{"formula": "TeSe (100) surface", "sg": "P2_12_12_1", "case": "d_slab = 9.5 Å", "xc": "DFT-LDA", "ionization potential [eV]": 5.06}
{"formula": "RbNa2AuO2 (100) surface", "sg": "Pnnm", "case": "d_slab = 11.2 Å", "xc": "hybrid DFT (HSE06)", "electron affinity [eV]": 1.71}
{"formula": "Sr4MoWO8", "sg": "Cmmm", "xc": "DFT (PBEsol)", "density of states within about 0.4 eV of the Fermi level [states/eV per atom]": 0.334, "spin polarisation near the Fermi level [%]": -10.64, "largest spin moment on one atom [μB]": 0.846}
{"formula": "AuCu2InSn4", "sg": "P-3m1", "case": "Pd(Cu), on 1 of 8 sublattice sites", "xc": "DFT (r2SCAN)", "substitution energy [eV]": -1.15}
{"formula": "Sc4RhAu2Ag (10-10) surface", "sg": "R-3m", "case": "d_slab = 6.8 Å", "xc": "N12", "density of states within about 0.2 eV of the Fermi level [states/eV per atom]": 0.902}
{"formula": "KTi3O6", "sg": "P2_1/m", "xc": "r²SCAN-L", "density of states within about 0.4 eV of the Fermi level [states/eV per atom]": 0.421, "spin polarisation near the Fermi level [%]": 47.34, "largest spin moment on one atom [μB]": 0.443}
{"formula": "Ni5Hg", "sg": "Cmmm", "xc": "SevenNet-0 (machine-learned potential)", "bulk modulus [GPa]": 150}
{"formula": "Zr2AuGe2", "sg": "P4/mbm", "case": "(100) surface, 6.8 Å film", "xc": "PET-OMat-S (machine-learned potential)", "surface energy [J/m²]": 1.42}